AsBO6Ti [Fdd2] by DFT-HSE06 → calculated bandgap 5.51 eV